DFT results

At the DFT (r2SCAN) level, Sc6AsSe3S2 (C2/m) shows an electric field gradient V<sub>zz</sub> at As of -0.32 ×10²¹ V/m², an EFG asymmetry (As) of 0.98, an unsigned quadrupole coupling constant (QCC) of As of 2.42 MHz, a position of the highest-frequency peak in the arsenic NQR spectrum of 1.39 MHz, an electric field gradient V<sub>zz</sub> at S of -0.12 ×10²¹ V/m² and an EFG asymmetry (S) of 0.75. At the DFT (r2SCAN) level, B2 Ru3 Y1 (P6/mmm) shows a reflectance trough wavelength of 520 nm and a reflectivity at the bottom of the spectral dip of 42 %.